Calculated properties

Formula & System & Theory & Remark & Result \\
\hline
the gas-phase dissociative ionization e⁻ + SiBr2I2 → SiBr2I + I⁺ + 2 e⁻ & - & B2GP-PLYP-D3(BJ)//ωB97X-D3(BJ) & not checked against measurements & reaction threshold energy from thermochemistry at 0 K 13.16 eV \\
amorphous InGaZnO4 cooled from the melt at 3 K/ps & Zn atom (with a share of the trapped electrons; neighbours O at 1.94, 2.06 and 2.15 Å; nearest metal Ga at 2.44 Å; 1.74 Å from the defect) at an O vacancy (charge 0; the missing O was bonded to 1 In, 1 Ga and 2 Zn; nearest metals Zn at 1.7 Å, Ga at 1.8 Å, Zn at 2.3 Å, In at 2.4 Å and Zn at 2.9 Å) & HSE06 ΔSCF on r²SCAN geometries & not checked against measurements; a learned potential made the glass & Zn 2p BE shift vs. mean Zn BE of the defect-free film 0.15 eV \\
adsorption system of TiF4 on hydroxylated ZrO2(-111) (monoclinic phase), 4.5 bridging OH nm^-2 & non-dissociative adsorption, θ = 0.75 nm⁻² & r²SCAN+rVV10 in VASP & not checked against measurements; a bond of the surface opens & adsorption energy, defined as E(adsorbate/surface) − E(surface) − E(free adsorbate) -3.11 eV \\
interstitial C at the coincidence interface of tetragonal MoSi2(110) with bcc Ta(110) & one solute per 1.06 nm² of interface, lattice-matched at 3:7 surface cells with a 24.7° twist, mismatch strain of 1.4% and -3.1% taken up by Ta & GGA-PBEsol & the same calculation in r2SCAN missed its lab check; an idealized interface, with no sites tried inside the Ta; the conductor would break within itself first & Rice-Wang change in cleavage work per impurity atom (negative when embrittling), impurity left on the Ta side of the cleaved interface -0.66 eV \\